monoclinic CoZnSi (P21/m)
functional: DFT (PBEsol)
density of states within about 0.2 eV of the Fermi level: 0.448 states/eV per atom
shear modulus (Hill average): 69.54 GPa
Young's modulus (Hill average): 178.1 GPa
Drude plasma energy (mean over directions): 3.841 eV
resistivity times mean free path, ρλ (mean over directions): 14.72 10⁻¹⁶ Ω m²
Poisson's ratio (Hill average): 0.280